Relaxed structures from a DFT study of HF adsorbed on Al-terminated D023-ZrAl3(110)

They can include metastable forms and reference structures, such as a clean host or a free molecule. Learned potentials proposed many of the starting structures, and made any amorphous part.

A slab (Al66FHZr18), relaxed in rev-vdW-DF2 with the first 48 atoms held:
86
Lattice="12.1265 0 0 -0.2084 12.1247 0 0 0 27.5" pbc="T T F"
Al 6.063 0 6
Al 0.993 1.01 6
Al 8.05 2.021 6
Al 2.979 3.031 6
Al 10.036 4.042 6
Al 4.966 5.052 6
Al -0.104 6.062 6
Al 6.952 7.073 6
Al 1.882 8.083 6
Al 8.938 9.094 6
Al 3.869 10.104 6
Al 10.925 11.114 6
Al 3.529 0.505 7.417
Zr 10.662 1.439 7.417
Zr 5.437 2.602 7.417
Al 0.444 3.537 7.417
Al 7.502 4.546 7.417
Zr 2.508 5.481 7.417
Zr 9.41 6.644 7.417
Al 4.416 7.579 7.417
Al 11.474 8.588 7.417
Zr 6.481 9.523 7.417
Zr 1.256 10.685 7.417
Al 8.389 11.62 7.417
Al 6.063 0 8.834
Al 0.993 1.01 8.834
Al 8.05 2.021 8.834
Al 2.979 3.031 8.834
Al 10.036 4.042 8.834
Al 4.966 5.052 8.834
Al -0.104 6.062 8.834
Al 6.952 7.073 8.834
Al 1.882 8.083 8.834
Al 8.938 9.094 8.834
Al 3.869 10.104 8.834
Al 10.925 11.114 8.834
Zr 3.451 0.581 10.25
Al 10.584 1.516 10.25
Al 5.515 2.525 10.25
Zr 0.522 3.46 10.25
Zr 7.423 4.623 10.25
Al 2.43 5.558 10.25
Al 9.488 6.567 10.25
Zr 4.495 7.502 10.25
Zr 11.396 8.665 10.25
Al 6.403 9.599 10.25
Al 1.334 10.608 10.25
Zr 8.467 11.543 10.25
Al 6.064 0.001 11.585
Al 8.049 2.022 11.585
Al 10.037 4.042 11.58
Al -0.105 6.059 11.593
Al 1.885 8.087 11.574
Al 3.87 10.107 11.585
Al 1.005 1.022 11.718
Al 2.963 3.017 11.726
Al 4.977 5.065 11.718
Al 6.941 7.059 11.721
Al 8.954 9.105 11.723
Al 10.912 11.1 11.722
Zr 10.654 1.445 13.047
Zr 5.443 2.598 13.049
Zr 2.501 5.492 13.047
Zr 6.475 9.531 13.049
Zr 1.265 10.681 13.048
Zr 9.423 6.631 13.056
Al 3.461 0.576 13.429
Al 0.491 3.489 13.367
Al 7.439 4.605 13.416
Al 4.488 7.513 13.42
Al 11.419 8.644 13.436
Al 8.454 11.556 13.419
Al 6.062 0.001 14.235
Al 8.048 2.017 14.235
Al 10.026 4.036 14.225
Al 1.896 8.091 14.214
Al 3.87 10.107 14.233
Al 12.015 6.06 14.288
Al 0.998 1.033 14.544
Al 4.975 5.051 14.544
Al 6.95 7.064 14.543
Al 8.948 9.102 14.545
Al 10.919 11.106 14.545
Al 2.964 3.041 14.56
H 1.41 4.976 15.899
F 0.661 5.413 16.348

A slab (Al66FHZr18), relaxed in rev-vdW-DF2 with the first 48 atoms held:
86
Lattice="12.1265 0 0 -0.2084 12.1247 0 0 0 27.5" pbc="T T F"
Al 6.063 0 6
Al 0.993 1.01 6
Al 8.05 2.021 6
Al 2.979 3.031 6
Al 10.036 4.042 6
Al 4.966 5.052 6
Al -0.104 6.062 6
Al 6.952 7.073 6
Al 1.882 8.083 6
Al 8.938 9.094 6
Al 3.869 10.104 6
Al 10.925 11.114 6
Al 3.529 0.505 7.417
Zr 10.662 1.439 7.417
Zr 5.437 2.602 7.417
Al 0.444 3.537 7.417
Al 7.502 4.546 7.417
Zr 2.508 5.481 7.417
Zr 9.41 6.644 7.417
Al 4.416 7.579 7.417
Al 11.474 8.588 7.417
Zr 6.481 9.523 7.417
Zr 1.256 10.685 7.417
Al 8.389 11.62 7.417
Al 6.063 0 8.834
Al 0.993 1.01 8.834
Al 8.05 2.021 8.834
Al 2.979 3.031 8.834
Al 10.036 4.042 8.834
Al 4.966 5.052 8.834
Al -0.104 6.062 8.834
Al 6.952 7.073 8.834
Al 1.882 8.083 8.834
Al 8.938 9.094 8.834
Al 3.869 10.104 8.834
Al 10.925 11.114 8.834
Zr 3.451 0.581 10.25
Al 10.584 1.516 10.25
Al 5.515 2.525 10.25
Zr 0.522 3.46 10.25
Zr 7.423 4.623 10.25
Al 2.43 5.558 10.25
Al 9.488 6.567 10.25
Zr 4.495 7.502 10.25
Zr 11.396 8.665 10.25
Al 6.403 9.599 10.25
Al 1.334 10.608 10.25
Zr 8.467 11.543 10.25
Al 6.063 0 11.587
Al 8.049 2.021 11.586
Al 10.035 4.042 11.586
Al -0.104 6.062 11.587
Al 1.882 8.082 11.583
Al 3.87 10.104 11.583
Al 1.006 1.024 11.72
Al 2.967 3.018 11.72
Al 4.979 5.065 11.722
Al 6.939 7.059 11.722
Al 8.951 9.106 11.72
Al 10.912 11.102 11.719
Zr 10.653 1.448 13.048
Zr 5.444 2.595 13.049
Zr 9.417 6.637 13.049
Zr 6.474 9.531 13.05
Zr 1.266 10.675 13.044
Zr 2.5 5.488 13.05
Al 3.464 0.567 13.416
Al 0.506 3.474 13.425
Al 7.438 4.609 13.42
Al 4.478 7.518 13.422
Al 11.411 8.651 13.416
Al 8.453 11.559 13.425
Al 6.062 0.001 14.238
Al 8.049 2.021 14.237
Al 10.035 4.042 14.237
Al -0.105 6.063 14.238
Al 1.878 8.08 14.233
Al 3.87 10.108 14.234
Al 0.996 1.01 14.542
Al 2.971 3.021 14.541
Al 4.975 5.061 14.544
Al 6.943 7.064 14.544
Al 8.948 9.102 14.541
Al 10.924 11.112 14.541
H 1.313 10.474 16.113
F 1.394 10.323 17.049

A slab (Al66FHZr18), relaxed in rev-vdW-DF2 with the first 48 atoms held:
86
Lattice="12.1265 0 0 -0.2084 12.1247 0 0 0 27.5" pbc="T T F"
Al 6.063 0 6
Al 0.993 1.01 6
Al 8.05 2.021 6
Al 2.979 3.031 6
Al 10.036 4.042 6
Al 4.966 5.052 6
Al -0.104 6.062 6
Al 6.952 7.073 6
Al 1.882 8.083 6
Al 8.938 9.094 6
Al 3.869 10.104 6
Al 10.925 11.114 6
Al 3.529 0.505 7.417
Zr 10.662 1.439 7.417
Zr 5.437 2.602 7.417
Al 0.444 3.537 7.417
Al 7.502 4.546 7.417
Zr 2.508 5.481 7.417
Zr 9.41 6.644 7.417
Al 4.416 7.579 7.417
Al 11.474 8.588 7.417
Zr 6.481 9.523 7.417
Zr 1.256 10.685 7.417
Al 8.389 11.62 7.417
Al 6.063 0 8.834
Al 0.993 1.01 8.834
Al 8.05 2.021 8.834
Al 2.979 3.031 8.834
Al 10.036 4.042 8.834
Al 4.966 5.052 8.834
Al -0.104 6.062 8.834
Al 6.952 7.073 8.834
Al 1.882 8.083 8.834
Al 8.938 9.094 8.834
Al 3.869 10.104 8.834
Al 10.925 11.114 8.834
Zr 3.451 0.581 10.25
Al 10.584 1.516 10.25
Al 5.515 2.525 10.25
Zr 0.522 3.46 10.25
Zr 7.423 4.623 10.25
Al 2.43 5.558 10.25
Al 9.488 6.567 10.25
Zr 4.495 7.502 10.25
Zr 11.396 8.665 10.25
Al 6.403 9.599 10.25
Al 1.334 10.608 10.25
Zr 8.467 11.543 10.25
Al 6.063 0.001 11.586
Al 8.05 2.021 11.587
Al 10.036 4.04 11.583
Al -0.103 6.062 11.583
Al 1.882 8.083 11.587
Al 3.868 10.104 11.586
Al 1.006 1.024 11.722
Al 2.966 3.018 11.722
Al 4.978 5.065 11.72
Al 6.939 7.06 11.719
Al 8.951 9.107 11.719
Al 10.912 11.102 11.719
Zr 10.654 1.447 13.05
Zr 5.445 2.595 13.049
Zr 9.42 6.634 13.043
Zr 6.472 9.532 13.048
Zr 1.263 10.678 13.049
Zr 2.501 5.489 13.05
Al 3.465 0.567 13.42
Al 0.505 3.477 13.422
Al 7.438 4.61 13.416
Al 4.481 7.518 13.425
Al 11.41 8.65 13.416
Al 8.451 11.558 13.425
Al 6.062 0.001 14.237
Al 8.049 2.022 14.238
Al 10.032 4.041 14.234
Al -0.102 6.066 14.233
Al 1.881 8.084 14.238
Al 3.868 10.105 14.237
Al 1.002 1.02 14.544
Al 2.97 3.022 14.544
Al 4.976 5.061 14.541
Al 6.953 7.07 14.542
Al 8.94 9.095 14.54
Al 10.917 11.104 14.541
H 9.622 6.609 16.105
F 9.765 6.547 17.044

A slab (Al66FHZr18), relaxed in rev-vdW-DF2 with the first 48 atoms held:
86
Lattice="12.1265 0 0 -0.2084 12.1247 0 0 0 27.5" pbc="T T F"
Al 6.063 0 6
Al 0.993 1.01 6
Al 8.05 2.021 6
Al 2.979 3.031 6
Al 10.036 4.042 6
Al 4.966 5.052 6
Al -0.104 6.062 6
Al 6.952 7.073 6
Al 1.882 8.083 6
Al 8.938 9.094 6
Al 3.869 10.104 6
Al 10.925 11.114 6
Al 3.529 0.505 7.417
Zr 10.662 1.439 7.417
Zr 5.437 2.602 7.417
Al 0.444 3.537 7.417
Al 7.502 4.546 7.417
Zr 2.508 5.481 7.417
Zr 9.41 6.644 7.417
Al 4.416 7.579 7.417
Al 11.474 8.588 7.417
Zr 6.481 9.523 7.417
Zr 1.256 10.685 7.417
Al 8.389 11.62 7.417
Al 6.063 0 8.834
Al 0.993 1.01 8.834
Al 8.05 2.021 8.834
Al 2.979 3.031 8.834
Al 10.036 4.042 8.834
Al 4.966 5.052 8.834
Al -0.104 6.062 8.834
Al 6.952 7.073 8.834
Al 1.882 8.083 8.834
Al 8.938 9.094 8.834
Al 3.869 10.104 8.834
Al 10.925 11.114 8.834
Zr 3.451 0.581 10.25
Al 10.584 1.516 10.25
Al 5.515 2.525 10.25
Zr 0.522 3.46 10.25
Zr 7.423 4.623 10.25
Al 2.43 5.558 10.25
Al 9.488 6.567 10.25
Zr 4.495 7.502 10.25
Zr 11.396 8.665 10.25
Al 6.403 9.599 10.25
Al 1.334 10.608 10.25
Zr 8.467 11.543 10.25
Al 6.063 0.002 11.583
Al 8.049 2.021 11.587
Al 10.037 4.041 11.586
Al -0.104 6.062 11.586
Al 1.882 8.083 11.587
Al 3.867 10.104 11.583
Al 1.007 1.024 11.722
Al 2.966 3.018 11.722
Al 4.979 5.065 11.72
Al 6.94 7.059 11.719
Al 8.952 9.106 11.719
Al 10.912 11.102 11.719
Zr 10.655 1.447 13.049
Zr 5.446 2.596 13.05
Zr 2.502 5.489 13.049
Zr 9.419 6.635 13.048
Zr 6.471 9.533 13.043
Zr 1.263 10.677 13.05
Al 3.467 0.565 13.422
Al 0.508 3.474 13.42
Al 7.44 4.609 13.425
Al 4.481 7.516 13.416
Al 11.41 8.649 13.425
Al 8.453 11.557 13.416
Al 6.067 0.002 14.234
Al 8.05 2.02 14.238
Al 10.037 4.041 14.237
Al -0.103 6.062 14.237
Al 1.883 8.082 14.238
Al 3.867 10.1 14.233
Al 1.003 1.02 14.544
Al 2.971 3.022 14.544
Al 4.975 5.063 14.541
Al 6.95 7.073 14.542
Al 8.939 9.095 14.541
Al 10.915 11.106 14.541
H 6.369 9.658 16.108
F 6.268 9.774 17.047

A slab (Al66FHZr18), relaxed in rev-vdW-DF2 with the first 48 atoms held:
86
Lattice="12.1265 0 0 -0.2084 12.1247 0 0 0 27.5" pbc="T T F"
Al 6.063 0 6
Al 0.993 1.01 6
Al 8.05 2.021 6
Al 2.979 3.031 6
Al 10.036 4.042 6
Al 4.966 5.052 6
Al -0.104 6.062 6
Al 6.952 7.073 6
Al 1.882 8.083 6
Al 8.938 9.094 6
Al 3.869 10.104 6
Al 10.925 11.114 6
Al 3.529 0.505 7.417
Zr 10.662 1.439 7.417
Zr 5.437 2.602 7.417
Al 0.444 3.537 7.417
Al 7.502 4.546 7.417
Zr 2.508 5.481 7.417
Zr 9.41 6.644 7.417
Al 4.416 7.579 7.417
Al 11.474 8.588 7.417
Zr 6.481 9.523 7.417
Zr 1.256 10.685 7.417
Al 8.389 11.62 7.417
Al 6.063 0 8.834
Al 0.993 1.01 8.834
Al 8.05 2.021 8.834
Al 2.979 3.031 8.834
Al 10.036 4.042 8.834
Al 4.966 5.052 8.834
Al -0.104 6.062 8.834
Al 6.952 7.073 8.834
Al 1.882 8.083 8.834
Al 8.938 9.094 8.834
Al 3.869 10.104 8.834
Al 10.925 11.114 8.834
Zr 3.451 0.581 10.25
Al 10.584 1.516 10.25
Al 5.515 2.525 10.25
Zr 0.522 3.46 10.25
Zr 7.423 4.623 10.25
Al 2.43 5.558 10.25
Al 9.488 6.567 10.25
Zr 4.495 7.502 10.25
Zr 11.396 8.665 10.25
Al 6.403 9.599 10.25
Al 1.334 10.608 10.25
Zr 8.467 11.543 10.25
Al 6.059 0.004 11.586
Al 8.056 2.019 11.587
Al 10.044 4.035 11.592
Al -0.101 6.059 11.586
Al 1.88 8.089 11.587
Al 3.862 10.112 11.592
Al 1.02 1.037 11.732
Al 2.964 3.015 11.727
Al 4.978 5.064 11.722
Al 6.941 7.061 11.719
Al 8.951 9.106 11.72
Al 10.92 11.11 11.707
Zr 5.46 2.596 13.042
Zr 2.502 5.503 13.042
Zr 9.427 6.619 13.047
Zr 6.456 9.539 13.047
Zr 10.689 1.428 13.067
Zr 1.244 10.713 13.067
Al 3.472 0.579 13.344
Al 0.519 3.48 13.345
Al 7.45 4.606 13.421
Al 4.477 7.528 13.421
Al 11.41 8.637 13.403
Al 8.44 11.556 13.403
Al 6.066 0.01 14.247
Al 8.072 2.02 14.232
Al -0.094 6.065 14.247
Al 1.881 8.105 14.232
Al 10.045 4.024 14.252
Al 3.85 10.112 14.252
Al 4.993 5.079 14.54
Al 6.953 7.073 14.525
Al 8.934 9.089 14.518
Al 10.869 11.057 14.515
Al 3.069 3.122 14.557
Al 0.972 0.989 14.871
H 2.193 2.221 15.644
F 0.63 0.649 16.501
